* Hf2ZrO6 (Immm): SevenNet-l3i5 (machine-learned potential) volume 11.1 Å3/atom